Computed values

With HSE, we obtain for a (11-20)-oriented surface of trigonal Mg$_{2}$PbS$_{3}$ [#164] (d$_{slab}$ = 3.8 Å) an E$_{vac}$ − E$_{CBM}$ of 2.68 eV. Calculations on a (100)-oriented surface of monoclinic SrCa$_{4}$S$_{5}$ [#12] (d$_{slab}$ = 11.6 Å) with mTASK yield an E$_{vac}$ − E$_{CBM}$ of 0.81 eV. With GGA-PBEsol, we obtain for the SSeTeZn3 (100) surface [No. 44] (film thickness 4.0 Å) an E$_{vac}$ − E$_{CBM}$ of 3.30 eV. With r²SCAN, we obtain for a (110) film of Cs2Ga2As2O (about 8 Å thick (on the ordered crystal's own axes), with Tl for the outermost Cs) an E$_{vac}$ − E$_{CBM}$ of 2.97 eV. With HISS, we obtain for a (11-20)-oriented surface of rhombohedral AlBiS$_{2}$ [#166] (d$_{slab}$ = 5.2 Å) an E$_{vac}$ − E$_{CBM}$ of 5.11 eV. Calculations on a (100)-oriented surface of monoclinic SrFeO$_{2}$Cl [#12] (d$_{slab}$ = 9.5 Å) with HSE12s (remark: not the ground state) yield an E$_{vac}$ − E$_{CBM}$ of 4.50 eV. Calculations on a (001)-oriented surface of orthorhombic CsBF$_{4}$ [#62] (d$_{slab}$ = 11.5 Å) with HISS yield an E$_{vac}$ − E$_{CBM}$ of 0.63 eV. Calculations on a (001)-oriented surface of monoclinic CaZnP [#12] (d$_{slab}$ = 18.8 Å) with r2SCAN-L yield an E$_{vac}$ − E$_{CBM}$ of 1.94 eV. With HSE06+D3, we obtain for a two-dimensional (2D) nanosheet of monoclinic BiSBr [#11] (N = 3 layers) an E$_{vac}$ − E$_{CBM}$ of 4.76 eV. Calculations on the (010) surface of TiSiO4 [P21/c] (8.8 Å film) with r²SCAN yield an E$_{vac}$ − E$_{CBM}$ of 5.43 eV. With GGA-PBEsol, we obtain for the (010) surface of SrSbS2I [P21/m] (7.9 Å film) an E$_{vac}$ − E$_{CBM}$ of 3.13 eV. Calculations on a (11-20)-oriented surface of rhombohedral Zn$_{4}$S$_{3}$Te [#160] (d$_{slab}$ = 5.9 Å) with r2SCAN+D3(BJ)-ATM yield an E$_{vac}$ − E$_{CBM}$ of 3.45 eV.